Simulation summary

We ran r²SCAN+rVV10 on Ta3Nb2Fe in Cmmm (no spin) and found that its DOS near E_F (about ±0.4 eV) is 0.884 states/eV per atom.
When In2Co2Ir2FeMn in P-4m2 (ordered P-4m2 structure with 33% unlike-atom pairs) is calculated with vdW-DF2, the DOS near E_F (about ±0.4 eV) is 0.576 states/eV per atom, the spin polarization around the Fermi energy is 11.15 % and the largest local magnetic moment (spin contribution) is 3.093 μB.
We ran TPSS on SnAgPd2 in Pmmm and found that its DOS near E_F (about ±0.4 eV) is 0.479 states/eV per atom.
When Fe4WTa in P-3m1 is calculated with GAM, the DOS near E_F (about ±0.4 eV) is 0.947 states/eV per atom, the spin polarization around the Fermi energy is 5.63 % and the largest local magnetic moment (spin contribution) is 2.641 μB.
When Cu6AgCo in Pmm2 is calculated with DFT (PBEsol), the DOS near E_F (about ±0.4 eV) is 0.569 states/eV per atom and the largest local magnetic moment (spin contribution) is 1.455 μB.
We ran HSE06+D3(BJ) on Mo3TaS7Te in P3m1 and found that its DOS near E_F (about ±0.4 eV) is 0.170 states/eV per atom.
When Al2CdZnCu4Te8 in Amm2 ((001) in-plane biaxial strain of +1%) is calculated with DFT (PBEsol), the DOS near E_F (about ±0.4 eV) is 0.467 states/eV per atom, the energy relative to the unstrained structure is 0.795 meV atom⁻¹ and the average of the two in-plane principal stresses (tension taken as positive) is 0.402 GPa.
We ran OFR2 on Cr3W6Re2 in C2/m and found that its DOS near E_F (about ±0.4 eV) is 0.832 states/eV per atom.